Within GFN1-xTB (tight binding), trigonal Pt₃ZrTeSe₇ (space group P3m1) (under uniaxial strain of -1.5% in the [11-20] direction) is found to have a DOS within ~0.4 eV of EF of 0.517 states/eV per atom.
Within TASK, MgZrIrCo (space group P42/mmc) is found to have a DOS within ~0.4 eV of EF of 0.327 states/eV per atom.
orthorhombic W₂ZrPd₄Ge₂Si₂ (space group Immm) was studied in WC, where its DOS within ~0.4 eV of EF equals 0.577 states/eV per atom.
tetragonal Ti₈AgPdZn₂ (space group I4/mmm) (under uniaxial strain of -0.5% in the [001] direction) was studied in r2SCAN+D3(BJ)-ATM, where its DOS within ~0.4 eV of EF equals 0.656 states/eV per atom, its E(ε) − E(0) equals 0.086 meV per atom and its uniaxial stress (+ tensile, − compressive) equals -0.290 GPa.
YCuP2Te6 (space group P-31c) (on the lattice of YCuP2Se6) was studied in DFT (LDA), where its DOS within ~0.4 eV of EF equals 0.355 states/eV per atom.
Within DFT-PBEsol, orthorhombic V₃IrRh (space group Cmmm) is found to have a DOS within ~0.4 eV of EF of 1.004 states/eV per atom.
Within DFT-r2SCAN, trigonal Pt₅Ni₂Ge₄ (space group P3m1) is found to have a DOS within ~0.4 eV of EF of 0.365 states/eV per atom.
Within DFT-r2SCAN, tetragonal Ir₂Pt₂Ni₃Al₇ (space group P4/mmm) is found to have a DOS within ~0.4 eV of EF of 0.317 states/eV per atom, a polycrystalline shear modulus in the Voigt-Reuss-Hill approximation of 81.34 GPa, a Young's modulus (Voigt–Reuss–Hill average) of 215.4 GPa, an elastic modulus C11 of 301.8 GPa, an elastic modulus C12 of 139.3 GPa and an elastic modulus C13 of 181.4 GPa.
TiRh4Zn2Ge (space group P4/mmm) (P4/mmm order with 100% unlike pairs) was studied in DFT-HSE06, where its DOS within ~0.4 eV of EF equals 0.224 states/eV per atom.
Within BEEF-vdW, orthorhombic ZrTi₅S₈ (space group Cmmm) (under uniaxial strain of -1.5% in the [001] direction) is found to have a DOS within ~0.4 eV of EF of 0.772 states/eV per atom.
NbNi6Ge6 (space group P6/mmm) was studied in DFT-PBEsol, where its DOS within ~0.4 eV of EF equals 0.635 states/eV per atom, its polycrystalline shear modulus in the Voigt-Reuss-Hill approximation equals 84.72 GPa, its Young's modulus (Voigt–Reuss–Hill average) equals 219.8 GPa, its elastic modulus C11 equals 272.2 GPa, its elastic modulus C12 equals 119.3 GPa and its elastic modulus C13 equals 117.6 GPa.
Within TM, triclinic Cr₃Se₄ (space group P-1) (biaxially strained by +3% in the (001) plane) is found to have a DOS within ~0.4 eV of EF of 0.443 states/eV per atom and a largest single-site spin moment (m_max) of 3.027 Bohr magnetons. As measured, unstrained Cr3Se4 (C2/m) has an ordered moment of 3 μB (for Cr, 4.2 K, Cr II site).
Within DFT-HSE06, HfPb (space group Cmcm) is found to have a DOS within ~0.4 eV of EF of 0.360 states/eV per atom and a largest normal-mode wavenumber at the simulation cell's Brillouin-zone center of 155.8 cm⁻¹.
monoclinic La₆AsP₄Bi (space group C2/m) was studied in DFT-HSE06, where its DOS within ~0.4 eV of EF equals 0.085 states/eV per atom.
Hf2CoNiSi2Ge2 (space group Pm) (Pm order with 75% unlike pairs) was studied in DFT-PBEsol, where its DOS within ~0.4 eV of EF equals 0.409 states/eV per atom.
Within optB88-vdW, monoclinic PtMoO₄ (space group P2/c) is found to have a DOS within ~0.4 eV of EF of 0.411 states/eV per atom.
orthorhombic UVC₂ (space group Pnma) (under uniaxial strain of +1.5% in the [001] direction) was studied in DFT-r2SCAN, where its DOS within ~0.4 eV of EF equals 0.924 states/eV per atom, its E(ε) − E(0) equals 2.843 meV per atom and its uniaxial stress (+ tensile, − compressive) equals 5.322 GPa.
Within DFT-PBEsol, hexagonal Ti₆Al₃C₂N (space group P6₃22) (biaxially strained by -1.5% in the (0001) plane) is found to have a DOS within ~0.4 eV of EF of 0.421 states/eV per atom, an E(ε) − E(0) of 6.543 meV per atom and an average of the two in-plane principal stresses (tension taken as positive) of -4.932 GPa.
MnCoPd2Ni8 (space group P-1) (+1.6% biaxial strain in the (001) plane) was studied in DFT-PBEsol (remark: doubtful), where its DOS within ~0.4 eV of EF equals 1.358 states/eV per atom.
V6AlGa (space group P-4m2) (-1% biaxial strain in the (001) plane) was studied in DFT-PBEsol, where its DOS within ~0.4 eV of EF equals 1.447 states/eV per atom, its spin polarization near EF equals -3.26 %, its largest single-site spin moment (m_max) equals 0.158 Bohr magnetons, its E(ε) − E(0) equals 0.290 meV per atom and its average of the two in-plane principal stresses (tension taken as positive) equals 0.234 GPa.
Within BLYP, cubic NiSe₂ (nickel diselenide) (space group Pa-3) is found to have a DOS within ~0.4 eV of EF of 0.618 states/eV per atom.
Within DFT-PBEsol, tetragonal CrPt₆Cu (space group I4/mmm) is found to have a DOS within ~0.4 eV of EF of 1.072 states/eV per atom, a spin polarization near EF of 18.11 %, a largest single-site spin moment (m_max) of 2.409 Bohr magnetons, a MAE (positive for easy axis) of 0.001 meV per atom, an E_MCA/V (easy axis positive) of 0.006 MJ/m³ and a μ_orb of the most magnetic element of 0.100 Bohr magnetons.
monoclinic InPd₄BiSb₂ (space group Cc) was studied in DFT-PBEsol, where its DOS within ~0.4 eV of EF equals 0.470 states/eV per atom and its energy relative to the ordered Imm2 structure equals -10.57 meV per atom.
Within DFT-r2SCAN, hexagonal MnB₂ (manganese diboride) (space group P6/mmm) (under uniaxial strain of +2.4% in the [0001] direction) is found to have a DOS within ~0.4 eV of EF of 0.152 states/eV per atom, a largest single-site spin moment (m_max) of 3.088 Bohr magnetons, a μ_orb of the most magnetic element of 0.004 Bohr magnetons, an E(ε) − E(0) of 4.037 meV per atom and a uniaxial stress (+ tensile, − compressive) of 6.602 GPa. In experiments on unstrained MnB2 (P6/mmm), the ordered moment is 2.6 μB (for Mn, 77 K).